Calculated properties

Formula, Case, Functional, Remark, Result
gaseous POI2⁺, "singlet, cation of: diiodooxophosphorus", ωB97X-D3(BJ), -, Hirshfeld charge on the P atom 0.47 e; Hirshfeld charge on the O atom -0.21 e; Hirshfeld charge on each I atom 0.37 e
chlorine loss from adsorbed SiCl₄ (SiCl₄* → SiCl₃* + Cl*) on the Si/Ti-terminated C54-TiSi₂(131) slab with bulk axes a < b < c, -, RPBE//rev-vdW-DF2, not checked against measurements, reaction energy (each species adsorbed separately) -2.22 eV
Mn substituting for Cu at the coincidence interface of Al-terminated θ-CuAl2(001) with O-terminated α-quartz SiO2(0001), "one impurity atom per 1.08 nm², near-coincidence match of 3:5 surface cells, in-plane rotation 15°, misfit accommodated by straining SiO₂ 3.5% and -0.4%", r²SCAN, "not checked against measurements; an idealized interface, with no sites tried inside the SiO2; the partner has distorted; the conductor would break within itself first; the fracture surfaces are metastable; the bare oxygen-rich face may have a lower form", free-surface segregation energy from a substitutional site in bulk CuAl2 (negative if bound) (solute on the CuAl2 fracture surface) 0.08 eV
the reaction CO* → C* + O* on Al-terminated RuAl(100), -, harmonic transition-state theory on r2SCAN+rVV10//rev-vdW-DF2, the same calculation in rev-vdW-DF2 missed its lab check on barriers, "log10 of the forward rate constant in s⁻¹ (200 °C) 2.5; log10 of the forward rate constant in s⁻¹ (300 °C) 4.0; log10 of the forward rate constant in s⁻¹ (400 °C) 5.1; log10 of the backward rate constant in s⁻¹ (300 °C, per site at unit coverages) 2.5; log10 of the reaction probability per collision from the gas (300 °C) -4.2"